Computed values

Crystal	Case	Theory	Remark	Result
third intermediate in the aqueous cleavage of the Ge-O bond of Ge(OH)2F-OGe(OH)3 (a cluster model of GeO2) by HF2⁻	3 further explicit waters, etchant at 1 mol/L, associative path; at this point: adduct	ωB97M-V/SMD//B3LYP-D4	-	Ge-O Wiberg bond order (bond to the leaving group) 0.36; intrinsic atomic orbital charge on the central Ge 1.80 e; intrinsic atomic orbital charge on the leaving O -0.80 e
α-cristobalite SiO$_{2}$(101) with a single-silanol density of 4.9 nm⁻²	band of the antisymmetric N-C stretch of CH3 bonded to N (mixed with the rock of CH3 bonded to N; skeletal bend at HfH bonded to five C, N and O; one mode per cell) at the reacting site after the step O-Hf(C5H5)(NMe2)2* → O-HfH(C5H5)(NMe2)* + MeN=CH2 (earlier: HfCp(NMe2)3 binds at O-H and loses NMe2 as HNMe2), cell area 1.6 nm²	PBEsol	not checked against measurements; the product may have lower forms	infrared intensity (per cell, field normal to the surface) 16 km/mol